Calculated properties

2H-MoS2 (space group P63/mmc, hexagonal), O_{S}–V_{Mo} center, 2H, lattice fixed at experiment, q = -2, C1 by DFT (PBEsol) (remark: the structure may be metastable in r2SCAN) -> shortest O–Mo bond length at the defect 1.909 Å